{"compound": "4H-silicon carbide", "system": "complex of silicon-site boron and silicon-site vanadium, lowest formation energy configuration for each q", "method": "DD-r2SCAN", "remark": "not checked against measurements", "acceptor level (0/-) above Ev [eV]": 1.68, "pressure derivative of the (0/-1) level position above the valence-band maximum [meV/GPa]": 13, "pressure coefficient of the energy separation from the (0/-1) level up to the CBM [meV/GPa]": -10}
{"compound": "monoclinic hafnia", "system": "complex of oxygen-site fluorine and hafnium-site niobium, lowest formation energy configuration for each q", "method": "DFT-r2SCAN", "remark": "the pair may not be bound; its two charges lie on unlike sites or axes; not checked against measurements", "double donor level (2+/+) above Ev [eV]": 2.80, "pressure derivative of the (+2/+1) level position above the valence-band maximum [meV/GPa]": 13, "pressure coefficient of the energy separation from the (+2/+1) level up to the CBM [meV/GPa]": -8}
{"compound": "α-Al2O3", "space_group": "R-3c", "system": "C on O's site next to a vacancy of O, net spin 0 μB at charge +2 and 1 μB at charge +1, in a metastable form at charge +2", "method": "DFT-HSE06", "double donor level (2+/+) above Ev [eV]": 2.62, "double donor level (2+/+) below Ec [eV]": 5.49}
{"compound": "HfZrO4 (HZO)", "space_group": "Pc, monoclinic", "system": "hafnium-site silver, overall spin moment 2 μB when the defect charge is +1, 1 μB when it is 0, metastable arrangement when it is 0", "method": "HISS", "remark": "the same atoms are lower as another defect; the host itself traps this carrier about as well; this method missed its lab check", "donor level (+/0) above Ev [eV]": 1.08, "donor level (+/0) below Ec [eV]": 5.41}
{"compound": "monoclinic ZrO2", "space_group": "P21/c", "system": "K on Zr's site", "method": "DFT-HSE06", "remark": "a charge may not be stable; the host's gap may be too narrow", "donor level (+/0) above Ev [eV]": 1.34, "donor level (+/0) below Ec [eV]": 3.94, "acceptor level (0/-) above Ev [eV]": 1.36, "acceptor level (0/-) below Ec [eV]": 3.93}
{"compound": "alpha-quartz germania", "system": "interstitial argon", "method": "r2SCAN with HSE06 band edges", "remark": "the carriers may be the host's own; a lower state may be missing; the guest may have taken a host atom's site; the host's gap may be too narrow; the carriers probably lie mostly on the host's atoms", "transition level (2+/0) above Ev [eV]": 1.31, "transition level (2+/0) below Ec [eV]": 4.18}